Computed values

gas-phase dissociative ionization e⁻ + Ru(EtCp)Me(CO)2 → Ru(EtCp)(CO)2 + CH3⁺ + 2 e⁻
functional: r²SCAN-D4//ωB97X-D3(BJ)
remark: not checked against measurements
thermochemical threshold Eth(0 K): 12.31 eV

the gas-phase dissociative ionization e⁻ + Sn(OH) → Sn + OH⁺ + 2 e⁻
functional: ωB97M-V//ωB97X-D3(BJ)
remark: not checked against measurements; an atom's spin-orbit lowering may be too small
thermochemical threshold Eth(0 K): 16.69 eV